DFT results

Ru(0001) with 1.0 F per nm² on its terrace, etch step *RuF4 + *F → RuF5(g) (the Ru is an adatom, and takes F from the terrace), 1.01 nm² cell | r2SCAN+rVV10 (remark: not checked against measurements) | reaction energy (to the adsorbed product in its lowest form found) 0.39 eV